1. Fr7Ni2Cl11 (C2/m): r²SCAN+U net moment 0.00 μB/atom
2. tetragonal CeSrN2 (P4/mmm): DFT (r2SCAN) energy of formation -1.15 eV/atom
3. orthorhombic RhKF4 (Cmcm): DFT (r2SCAN) density 3.85 g/cm³, energy above competing phases 31 meV/atom, cohesive energy 3.87 eV/atom
4. monoclinic CrVO5P (C2/c): a study of an altermagnet's splitting in HSE06 (with r²SCAN+U's k-mesh correction) (remark: from a coarse k-mesh) mean altermagnetic splitting in HSE06 0.064 eV
5. tetragonal RhMnNdGe2 (I-4m2): DFT (r2SCAN) volume 18.3 Å³/atom
6. orthorhombic PtMg2Se4 (Imma), NM calculation: DFT (r2SCAN) volume 23.2 Å³/atom
7. Cu3SnS4 (I-42m): DFT (r2SCAN) volume 19.2 Å³/atom
8. monoclinic CoNiCs2O4 (C2): r²SCAN+U density 5.24 g/cm³, energy above competing phases 86 meV/atom